Computed values

Task: estimate the rev-vdW-DF2 result for a two-dimensional (2D) nanosheet of hafnium bismuth telluride HfBiTe (R-3m) (layer number N = 1) (remark: doubtful).
Answer: E_vac − EF 4.76 eV

Task: estimate the GGA-PBEsol result for the (111) surface of Pt3In8Ga (Pm-3m) (7.4 Å film).
Answer: E_vac − EF 4.19 eV

Task: estimate the HSE06 hybrid DFT result for the (11-20) surface of Ru3PtAl4 intermetallic (R-3m) (d_slab = 10.5 Å).
Answer: E_vac − EF 4.75 eV

Q: What does HSE06 hybrid DFT give for the (100) surface of lutetium aluminum silicide LuAlSi (Cmcm) (d_slab = 7.9 Å)?
A: The E_vac − EF is 3.76 eV.